Calculated properties

Crystal & Symmetry & Case & Theory & Remark & Result \\
\hline
a-ZrO$_{2}$/a-Al$_{2}$O$_{3}$ stack & - & Al atom (bonded to 3 O at 1.82 to 1.98 Å and 1 Al at 2.77 Å; 1.4 Å from the defect's centre; 2.9 Å into the amorphous Al2O3 from the interface) at an O vacancy (charge 0; 3.1 Å into the amorphous Al2O3 from the interface) in a stack & HSE06 ΔSCF & atoms' shifts narrowly missed their lab check; one small model of the interface; includes a wider rearrangement of the stack; the frozen core made Al's shifts 12% off in test molecules & Al 2p BE shift (reference: mean peak position inside the amorphous Al$_{2}$O$_{3}$, defect absent) -0.98 eV \\
wurtzite AlN & P63mc & interstitial O, charge -2, atom: Al with 1 O at 1.79 Å and 4 N at 1.96 to 2.01 Å, 1.8 Å from the defect & r²SCAN ΔSCF & such values missed their lab check, which had only other elements & Al 2p XPS chemical shift relative to the defect-free host -1.25 eV; initial-state contribution to the Al 2p core-level shift relative to the perfect crystal -1.20 eV; screening contribution to the Al 2p binding-energy shift with respect to the pristine crystal -0.05 eV \\
alpha-Al$_{2}$O$_{3}$ & R$\bar{3}$c, No. 167 & H–O complex (H$_\text{i}$–O$_\text{i}$), charge +1, atom: Al with 6 O at 1.76 to 2.29 Å, 2.1 Å from the defect & r²SCAN ΔSCF & such values missed their lab check, which had only other elements & Al 2p XPS chemical shift relative to the defect-free host 0.71 eV; initial-state contribution to the Al 2p core-level shift relative to the perfect crystal 0.73 eV; screening contribution to the Al 2p binding-energy shift with respect to the pristine crystal -0.02 eV \\
a-Al$_{2}$O$_{3}$/a-SiO$_{2}$ stack & - & Al atom (bonded to 4 O at 1.69 to 1.81 Å; 0.2 Å into the amorphous Al2O3 from the interface) in a stack & PBEsol ΔSCF on HSE06 geometries & atoms' shifts narrowly missed their lab check; one small model of the interface; the frozen core made Al's shifts 12% off in test molecules & E$_{B}$ − ⟨E$_{B}$⟩ for Al 2p (average taken inside the amorphous Al$_{2}$O$_{3}$) 0.25 eV; initial-state shift ΔE$_{B}$ of the Al 2p level relative to its mean in the interior of the amorphous Al$_{2}$O$_{3}$ 0.03 eV; final-state term of ΔE$_{B}$(Al 2p) relative to the mean line inside the a-Al$_{2}$O$_{3}$ 0.22 eV \\